formula & symmetry & system & theory & remark & result \\
\hline
BAs (F-43m) with Zn replacing 1.56% of the B atoms (5.7×10²⁰ cm⁻³) & - & periodic dopants in the neutral charge state, lattice vectors of the r2SCAN-relaxed undoped host, spin-orbit effects omitted & r²SCAN & the same calculation in HSE06 missed its lab check & optical (conductivity) effective mass of holes 0.362 mₑ; ω_p (unscreened) 1.47 eV \\
non-crystalline SiO2 carrying 4.1 fluorine atoms per nm² of surface & - & O atom (bonded to H and P; donating an H bond to F) of intact adsorbed BuPO3H2, at a coverage of 0.69/nm² & PBEsol ΔSCF on r2SCAN+rVV10 geometries & its lab check passed, but had no case like this; one small patch, and a learned potential made the glass; the surface is metastable, as it has a lower form & BE(O 1s) relative to E_vac of the surface prior to adsorption (single-line experimental calibration) 540.31 eV; E_B(O 1s) − E_B(substrate O 1s) 1.53 eV \\
bilayer of BiTeI (Te-Bi-I from the bottom) in AbC BcA stacking & - & stacking written from the bottom layer up, anion sites capitalized & r2SCAN+rVV10 & not checked against measurements & total energy referenced to the AbC AbC stacking order 6.50 meV per unit cell; potential step ΔV (upper minus lower vacuum) -798.8 mV; bottom-to-top interlayer electron transfer Δn 0.97 ×10¹² cm⁻² \\
bare m-HfO2(001) surface & - & surface Hf atom (bonded to 6 O; 0.9 Å below the adsorbate-free surface's top heavy atom) beside reacted SiMe3(NHSiMe3) (split into C3H10NSi (on Hf) and C3H9Si (on O)), at a coverage of 0.95/nm² & PBEsol ΔSCF on r2SCAN+rVV10 geometries & its lab check passed, but had no case like this; the surface is metastable, as it has a lower form; other products may be lower; less sure for a transition metal in a compound & E_B(Hf 4f7/2) − E_B(substrate Hf 4f7/2) -0.14 eV \\
a-In2O3 & - & In atom (bonded to 5 O; to 6 O without the defect; 2.72 Å from the defect) at an O vacancy (charge +2; the missing O was bonded to 4 In; nearest metals In at 2.3 Å, In at 2.5 Å, In at 2.5 Å, In at 2.7 Å and In at 3.7 Å) & HSE06 on r2SCAN geometries & such values missed their lab check, which had only other elements; a learned potential made the glass; the sign means little, as η is near 1 & C_Q (e²qQ/h) of ¹¹⁵In -263 MHz \\
amorphous Al2O3 on amorphous InGaZnO4 & - & Ga atom (bonded to 5 O at 1.85 to 2.03 Å; 3.6 Å from the defect's centre; 2.3 Å into the amorphous InGaZnO4 from the interface) at Sn on Ga's site with added H (charge +2; 1.1 Å into the amorphous InGaZnO4 from the interface) in a stack & PBEsol ΔSCF on HSE06 geometries & atoms' shifts narrowly missed their lab check; one small model of the interface; includes a wider rearrangement of the stack & Ga 2p BE shift (reference: mean peak position inside the amorphous InGaZnO4, defect absent) 0.22 eV; Ga 2p ΔBE (initial-state part, ref. mean BE inside a-InGaZnO4 without the defect) 0.19 eV; Ga 2p binding energy shift arising from final-state effects, relative to the average line inside the amorphous InGaZnO4 in the absence of the defect 0.03 eV \\
a bilayer of MoSSe (Se-Mo-S from the bottom) on MoSSe (S-Mo-Se from the bottom) in AbA BcB stacking & - & at +2% biaxial strain, sites lettered from the bottom, anions in capitals & HSE06 on r2SCAN+rVV10 geometries & not checked against measurements & valence band maximum at the Γ point with respect to the top-surface vacuum level -6.179 eV; VBM weight on layer 1 from the bottom 44 %; VBM weight on layer 2 from the bottom 56 %; CBM energy at the K point referenced to the top-surface vacuum level -4.788 eV; layer 1 character of the conduction-band minimum (bottom layer = 1) 100 %; layer 2 character of the conduction-band minimum (bottom layer = 1) 0.00 % \\
a-InGaZnO (In:Ga:Zn = 4:2:3) & - & O atom (bonded to 2 In, 1 Ga and 1 Zn; 3.25 Å from the defect) at an O vacancy with one H 3.7 Å away (charge -1; as H on metal; the missing O was bonded to 1 In, 1 Ga and 2 Zn; the metals nearest to the vacant site are Zn at 1.6 Å, In at 2.0 Å, In at 2.2 Å, Zn at 2.3 Å and Ga at 3.0 Å) & LAK on r2SCAN geometries & such values missed their lab check; a learned potential made the glass; it may ionize in a larger cell; metals trap two of the electrons, and in HSE06 such forms are almost never as stable as charge +1 & electric quadrupole coupling constant C_Q of the O-17 nucleus -2.65 MHz \\
monoclinic ZrO2 & P21/c & Ge on Zr's site next to Hf on Zr's site, charge -2, atom: Ge with 3 O at 1.94 to 2.03 Å, part of the defect & r²SCAN & - & Ge Bader charge q (ground state) 1.42 e \\
Si0.5Ge0.5(100)-2×1 with one H saturating the dangling bond of each dimer atom & - & etch step (*Ge)(*GeH)(*Si)SiH → the surface without it + SiH2(g) (SiH2 leaving, with its neighbour's H), at the Si that starts bonded to H at 1.49, Si at 2.36, Ge at 2.40 and Ge at 2.45 Å, whose 2.40 Å bond breaks, whose 2.36 Å bond breaks, whose 2.45 Å bond breaks, 1.22 nm² cell & r2SCAN+rVV10 & for the first to leave a perfect terrace; one random arrangement of the alloy; other bonds change too & zero-point energy change of reaction, to the separated products -0.18 eV \\
wurtzite AlN co-doped with Zn (16.7% of cation sites) and Hf (16.7% of cation sites) & - & film orientation (0001), biaxial strain -1%, one Al32Zn8Hf8N48 SQS, switching path: uniform, via layered hexagonal & LDA & not checked against measurements & polarization reversal barrier 358.5 meV per formula unit; energy of the switched state relative to the initial state, with the dopant sites unchanged -8.4 meV per formula unit; P_s = ΔP/2 along the c axis 127.3 μC/cm² \\
clean Si(111)-(2×2) adatom reconstruction & - & reaction P(SiH3)3(g) → P(SiH3)2* + SiH3* (dissociative adsorption; P(SiH3)2 goes to the Si adatom and SiH3 to the Si rest atom) at an adatom and the nearest rest atom (bare Si and bare Si), 1.54 nm² simulation cell & r2SCAN+rVV10 & the surface has already gained unpaired spins & change in activation energy on including ZPE, with the adsorbed state as the initial state 0.01 eV; ΔE_ZPE of adsorption, prior to reaction 0.02 eV \\
reaction Si(OH)2F-OH + H3PO4 + H3O⁺ (Si–O cleavage, aq) & - & 3 additional explicit water molecules, 1 M preassociated etchant, associative pathway & PBE0-D3(BJ)/SMD//B3LYP-D4 & this method missed its lab check & ΔG(TS3, Si–O cleavage) vs. separated reactants at 25 °C 46.0 kJ/mol; Gibbs free energy change from the separated reactants to the product complex at 25 °C 15.7 kJ/mol \\
amorphous In-Ga-Zn oxide (In:Ga:Zn = 3:1:2) & - & O atom (of a hydroxyl; neighbours Zn at 1.95 Å (which has 4 O), In at 2.26 Å (5 O), In at 2.47 Å (7 O); H at 0.972 Å; 0.97 Å from the defect) at interstitial H (charge -1; as a hydroxyl; nearest metals Zn at 2.6 Å, In at 2.8 Å, Ga at 2.8 Å, In at 2.8 Å and Zn at 2.9 Å) & r²SCAN & such values missed their lab check; a learned potential made the glass; it may ionize in a larger cell; metals trap two of the electrons, and in HSE06 such forms are almost never as stable as charge +1 & electric quadrupole coupling constant C_Q of the O-17 nucleus -6.83 MHz; quadrupolar asymmetry parameter η_Q 0.11 \\
*CH3CH2OH → *CH3CHOH + *H on CH2CHCH2*-precovered Rh(111), 3.0 CH2CHCH2* nm⁻² & - & periodic surface cell of 1.01 square nanometres & r2SCAN+rVV10//rev-vdW-DF2 & the same calculation in rev-vdW-DF2 missed its lab check on clean surfaces' barriers; the slab's lower magnetic state isn't used; it binds differently on the clean surface & ΔΔE_TS (covered − clean, each vs. gas phase) 0.18 eV \\
near-interfacial O_i defect in an a-HfO2/a-InGaZnO4 stack & - & depth 1.6 Å in a-InGaZnO4 from interface 1, coordination: 1 In + 1 O + 1 Zn (q = 0), 1 Hf + 1 In + 1 Zn (q = -2) & HSE & one site in one model; a metastable level; includes a wider rearrangement of the stack; not converged with the cell's size; this method missed its lab check & trap energy E_T − E_V for the -1/-2 transition, with respect to the a-InGaZnO4 valence band 1.32 eV; separation between the amorphous InGaZnO4 conduction-band edge and the -1/-2 trap level, E_C − E_t 1.30 eV; trap energy E_T − E_V for the -1/-2 transition, with respect to the a-HfO2 valence band 1.07 eV; separation between the amorphous HfO2 conduction-band edge and the -1/-2 trap level, E_C − E_t 4.49 eV \\
gas-phase dissociative ionization e⁻ + Ge(allyl)Me3 → GeMe3⁺ + allyl + 2 e⁻ & - & - & CCSD(T)//ωB97X-D3(BJ) & not checked against measurements & thermochemical threshold E_th(0 K) 9.21 eV \\
one extra Sb atom in amorphous SiC:H containing 42% H & - & charge state -1, E_F at midgap, averaged over the lowest-energy site of each cell & r2SCAN+rVV10 on r2SCAN geometries & not checked against measurements; the glass is a bond-switching model & solution energy relative to bulk Sb 2.00 eV; formation energy with μ_Sb set to the energy of an isolated Sb atom -0.79 eV \\
porous OSG (SiCOH) with CH3/Si = 2/3 (Si27C18O45H54 cell) & - & reaction Si-CH3 + H2S → Si-SH + CH4 of one molecule with one Si-CH3 bond, at one 1.84 Å bond picked as typical, with the attacked Si bonded to O at 1.62, O at 1.62, O at 1.64 and C at 1.84 Å, and the leaving C to H at 1.09, H at 1.09, H at 1.10 and Si at 1.84 Å at angles of 111°, 111° and 111° to the bond & r2SCAN+rVV10 & the glass is a bond-switching model & ZPVE contribution to the reactant-complex energy (w.r.t. the infinitely separated molecule and glass) 0.04 eV; ZPE correction to the TS energy (relative to the gas-phase molecule and the empty glass) 0.01 eV; ZPVE correction to the reaction energy (free molecule and guest-free glass as reactants, by-product released to the gas phase) 0.07 eV \\
a-InGaZnO (In:Ga:Zn = 2:1:1) & - & O atom (bonded to 3 In and 1 Zn; 3.89 Å from the defect) at an O vacancy with one H 2.9 Å away (charge -1; as H on metal; the missing O was bonded to 2 In, 1 Ga and 1 Zn; the metals nearest to the vacant site are Ga at 1.6 Å, In at 1.9 Å, Zn at 2.3 Å, In at 2.3 Å and Zn at 3.0 Å) & HSE06 on r2SCAN geometries & such values missed their lab check; a learned potential made the glass; it may ionize in a larger cell; metals trap two of the electrons, and in HSE06 such forms are almost never as stable as charge +1 & electric quadrupole coupling constant C_Q of the O-17 nucleus -1.61 MHz \\
bond-breaking step P(CH3)3* → P(CH3)2* + CH3* on η2-CuAl(001) (b < c < a) terminated in Al/Cu & - & - & rev-vdW-DF2 & not checked against measurements & reaction energy relative to isolated adsorbed species, without coadsorbate interactions -0.59 eV \\
solid Er(C9H15O2)3(bipy) (C9H15O2 has SMILES CC(C)C(=O)C=C([O-])C(C)C) & - & molecular crystal, space group P-1, Z = 4 in the primitive cell & rev-vdW-DF2 & this method missed its lab check on differences between like compounds; this functional's sublimation energies depend on the pseudopotentials & static energy of sublimation ΔE_sub, phonons and molecular vibrations excluded 190.5 kJ/mol; Δ_subH at 298 K (approximated by static Δ_subE − 2RT) 185.5 kJ/mol; energy cost of breaking up the lattice into free molecules without geometry relaxation 213.4 kJ/mol; intramolecular energy change on going from the crystal conformation to the relaxed gas-phase conformation -22.9 kJ/mol \\
amorphous InGaZnO4 (cooled at 270 K/ps) & - & Zn atom (neighbours O at 2.00, 2.01 and 2.02 Å; H at 1.68 Å; nearest metal Zn at 3.05 Å; 1.68 Å from the defect) at two interstitial H from a split H2 (charge 0; as one H on metal and a hydroxyl; the metals nearest to either H are Zn at 1.7 Å, In at 2.1 Å, Zn at 2.5 Å, Zn at 2.5 Å and In at 2.7 Å) & r²SCAN & not checked against measurements; a learned potential made the glass; with the core hole its sign may differ & initial-state ΔBE(Zn 1s) vs. the Zn mean in the defect-free film 0.35 eV; ΔE_B(Zn 1s, initial state) with respect to the same site in the defect-free cell 0.01 eV \\
V_O with NH added, near the amorphous SiO2/amorphous InGaZnO4 interface & - & at a depth of 0.3 Å in amorphous SiO2 from interface 1 & TASK & one site in one model; the passivant doesn't stay bonded at the defect; includes a wider rearrangement of the stack; an unsure charge correction; the same calculation in HSE06 missed its lab check & trap energy E_T − E_V for the +6/+3 transition, with respect to the a-InGaZnO4 valence band 0.03 eV \\